Calculated properties

Formula & Symmetry & System & Theory & Calculated widest DOS gap near the Fermi level E$_F$ [eV] & Calculated E$_{LUMO}$ − E$_{HOMO}$ [eV] & measured \\
\hline
BiGeSb$_3$Te$_7$ & P3m1 & neutral Te vacancy (site 3 of 7), 36-site supercell & HSE06@PBE & 0.220 & 0.220 & - \\
CuAu-ordered GaP$_{0.5}$As$_{0.5}$ & - & neutral As on the Ga site, 32-site supercell & AM05 & 0.269 & 0.269 & undoped GaP0.5As0.5 (alloy, F-43m): band gap 2.05 eV \\